First-principles data

Within PET-OMat-S (machine-learned potential), LiMnNaO8Ta3 in R3m, No. 160 is found to have a mixing energy relative to Li2MnTa3O8 and Na2MnTa3O8 in the R3m structure of 17.16 meV atom⁻¹.